rev-vdW-DF2 gives rhodium substituted for one silicon atom 4.2 Å beneath the silicon-terminated (011) surface of RhSi with the MnP-type structure (b < a < c setting) a Δz of Rh from the topmost clean-surface atoms (positive outward) of -4.19 Å, an off-centre displacement of the rhodium atom of 0.26 Å, a shortest d(Rh–Si) of 2.36 Å, a Rh-to-nearest-Rh distance of 2.57 Å, a Bader charge on Rh of -0.47 e and a max. host atom displacement of 0.36 Å. rev-vdW-DF2 gives Rh_Si in TaSi2(10-12) (Si-terminated, top-plane site) (Rh displaced from the lattice site after relaxation) a Δz of Rh from the topmost clean-surface atoms (positive outward) of 0.10 Å, an off-centre displacement of the rhodium atom of 1.36 Å, a shortest d(Rh–Si) of 2.29 Å, a shortest d(Rh–Ta) of 2.62 Å, a Bader charge on Rh of -1.05 e and a max. host atom displacement of 0.34 Å.